Calculated properties

Task: estimate the r2SCAN+rVV10 result for the reaction O-Hf(MeCp)2(OMe)* + H2O + H2O → O-Hf(MeCp)2(OH)* + MeOH + H2O (co-reactant's ligand exchange; following O-H* + Hf(MeCp)2Me(OMe) → O-Hf(MeCp)2(OMe)* + CH4; the grafted Hf is bonded to one O of the surface) on α-cristobalite SiO2(101) with 4.9 single silanols per nm² (1.63 nm² cell).
Answer: lower-bound estimate of the transition structure's imaginary frequency 159 cm^-1